Ca3ZrTa3N8 (R-3m), neutral Ca vacancy, 30-atom cell
functional: HISS
density of states within about 0.4 eV of the Fermi level: 0.000 states/eV per atom

rhombohedral WPt5 (R32), neutral point defect W_Pt (next to 9 Pt and 3 W), 24-atom supercell
functional: SCAN
density of states within about 0.4 eV of the Fermi level: 0.863 states/eV per atom

tetragonal Co2PtPdSi2 (P-4m2)
functional: MACE-MPA-0 (machine-learned potential)
volume: 13.9 Å³/atom

Ba2Ga3Al (Fmmm), K substituting for Ba (next to 4 Al and 8 Ga), 1 in 8
functional: PET-OMat-S (machine-learned potential)
substitution energy: 1.12 eV

hexagonal Ta2NbMoSe8 (P-6m2), neutral point defect v_Se (site 2 of 4), 36-atom supercell
functional: rVV10
density of states within about 0.4 eV of the Fermi level: 0.479 states/eV per atom

tetragonal Ti3SnC(100) (P4/mbm), 11.8 Å slab
functional: PBEsol
work function: 2.93 eV

Pt5Se9Te (P1), Nb substituting for Pt (site 5 of 5), 1 in 10
functional: PBEsol
density of states within about 0.4 eV of the Fermi level: 0.306 states/eV per atom

MnGe4Se5, (100)-oriented film, t ≈ 9 Å, outermost Ge atoms replaced with Pb
functional: SOGGA
largest spin moment on one atom: 4.178 μB

orthorhombic NbRh (Pmma), point defect Ag_Nb (site 1 of 2), 1 of 12 replaced
functional: HSE06
substitution energy: 1.22 eV

monoclinic Ba2Cu2Cd2S5(100) (C2/m), 6.6 Å slab
functional: PBEsol
electron affinity: 2.34 eV

hexagonal NbGe2(0001) (P6422), 11.3 Å slab
functional: r2SCAN+SOC
work function: 4.32 eV

orthorhombic Ni2AuZn(100) (Pmmn), 4.2 Å slab
functional: HSE06
computed band gap: 0.00 eV